Calculated properties

Pb2Cd2S3Te in Pm, No. 6 was studied in r²SCAN+rVV10, where its calculated max. energy gap near EF equals 1.171 eV and its calculated energy of the lowest unoccupied state relative to the highest occupied state equals 1.171 eV. Within HISS+SOC, Na4TlI5 (sodium thallium iodide) in Immm, No. 71 is found to have a calculated Eg^dir of 3.535 eV. Ba3MgO (barium magnesium oxide) in Pm-3m, No. 221 was studied in HSE06 hybrid DFT, where its Poisson's ratio from the Hill-averaged bulk and shear moduli equals 0.377, its polycrystalline longitudinal sound velocity equals 2.939 km/s, its aggregate shear-wave velocity VS equals 1.307 km/s and its Debye temperature (elastic) equals 133.9 K. Within rev-vdW-DF2, PdPt2NiS8 (palladium platinum nickel sulfide) in C2/m, No. 12 is found to have a V/N of 19 Å³ per atom. Cr on the Ge site (Cr_Ge) in spinel Ni2GeO4 (substitution level 1/4) was studied in DFT (PBEsol) (remark: doubtful), where its calculated energy of the lowest unoccupied state relative to the highest occupied state equals 0.038 eV. Within HSE06 hybrid DFT, Ge on the C site (Ge_C) (site 1 of 2) in shortite Na2Ca2C3O9 (substitution level 1/6) is found to have an a-axis lattice constant of 4.942 Å, a cell length b of 11.36 Å, a lattice parameter c of 7.324 Å, an average nearest-neighbor distance at the 3-coordinate dopant site of 1.672 Å and an atomic volume change ΔΩ/Ω0 of 5.189 %. Tl on the Al site (Tl_Al) in intermetallic La5Ag4Al in P4/mmm, No. 123 (substitution level 1/4) was studied in DFT (PBEsol), where its electronic DOS in a window of about ±0.4 eV centered on the Fermi energy equals 1.011 states/eV per atom. A neutral vacancy on the O sublattice (V_O) (site 1 of 9) in La5LuO9 (lanthanum lutetium oxide) in P3m1, No. 156 (supercell size: 45 atoms, reference: pure elements) was studied in DFT (PBEsol), where its formation enthalpy equals 6.5 eV. A neutral O interstitial (O_i) in TlGeVCl6 in P312, No. 149 (supercell of 27 atoms) was studied in DFT (PBEsol), where its M_tot per cell equals 4 μ_B and its maximum spin magnetic moment on a single atom equals 1.296 μ_B. An ultrathin sheet of intermetallic TiBi in P4/nmm, No. 129 (number of layers: 1) was studied in PET-MAD-S 1.6 (machine-learned potential) (remark: doubtful: it includes the strain energy of another functional's geometry), where its E_form equals -0.2 eV/atom. A neutral vacancy on the Li sublattice (V_Li) (site 2 of 2) in Li2CuAs (lithium copper arsenide) in P-3m1, No. 164 (supercell size: 32 atoms, reference: pure elements) was studied in r2SCAN meta-GGA, where its formation enthalpy equals 0.8 eV. Within HSE06 hybrid DFT, a (100) slab of eta-AuSn4 in Ccce, No. 68 (d_slab = 13.1 Å) is found to have a calculated band gap of 0.0 eV. Within LC-ωPBE, a neutral vacancy on the F sublattice (V_F) (site 3 of 3) in PdAg2F5 (palladium silver fluoride) in P-1, No. 2 (supercell of 32 atoms) (remark: doubtful) is found to have a calculated max. energy gap near EF of 7.579 eV. Within AM05, Ti on the Ir site (Ti_Ir) (site 1 of 2) in intermetallic NbIr in Pmma, No. 51 (substitution level 1/12) (remark: doubtful: the average over energy may be far from the value at the Fermi level itself, and can even change the other way) is found to have an electronic DOS in a window of about ±0.4 eV centered on the Fermi energy of 0.872 states/eV per atom. A neutral vacancy on the Cu sublattice (V_Cu) in intermetallic Au2Cu2Sn in P4/mbm, No. 127 (supercell of 30 atoms) was studied in AM05, where its electronic DOS in a window of about ±0.4 eV centered on the Fermi energy equals 0.280 states/eV per atom. Within rVV10, a neutral Ni vacancy in Fe3Ni in R-3m (32-atom cell, Ni-rich) (remark: doubtful: it includes the strain energy of another functional's geometry) is found to have a formation enthalpy of 1.7 eV. intermetallic Zr6MnBi2 in P-62m, No. 189 was studied in DFT (PBEsol), where its theoretical density equals 8.776 g/cm3, its average distance from each atom to its closest neighbor equals 2.834 Å, its a-axis lattice constant equals 7.844 Å, its lattice parameter c equals 3.623 Å and its average nearest-neighbor distance around Bi (CN = 11) equals 3.144 Å. Within TM, Ga7P2Sb5 in Cm, No. 8 is found to have a calculated energy of the lowest unoccupied state relative to the highest occupied state of 0.000 eV. A (001) slab of intermetallic Au2CuSn4 in C2/m, No. 12 (d_slab = 17.6 Å) was studied in r2SCAN meta-GGA, where its average distance from each atom to its closest neighbor equals 2.698 Å, its z_max − z_min of the slab's atomic positions equals 15.16 Å and its shortest interatomic distance equals 2.655 Å. LaLuO3 in R-3 was studied in HSE12s, where its calculated band gap equals 5.7 eV. When LaLuO3 (perovskite, Pnma) is measured, the optical gap is 5.6 eV. A neutral vacancy on the Eu sublattice (V_Eu) in EuAgP (europium silver phosphide) in P6_3/mmc, No. 194 (supercell of 24 atoms) was studied in HSE06 hybrid DFT (remark: doubtful), where its electronic DOS in a window of about ±0.4 eV centered on the Fermi energy equals 0.552 states/eV per atom. Fe on the Mo site (Fe_Mo) in La2MoO5 (lanthanum molybdenum oxide) in I4/m, No. 87 (substitution level 1/4) was studied in r²SCAN+rVV10, where its substitution energy equals 1.7 eV. Within DFT (PBEsol), a (100) slab of SrIrCoSi2 (strontium iridium cobalt silicide) in I-4m2, No. 119 (d_slab = 8.0 Å) is found to have a work function of 4.0 eV. Within DFT (PBEsol), the (100) surface of BaCo2Si2 in I4/mmm (7.8 Å film) is found to have a surface formation energy of 1.3 J m-2.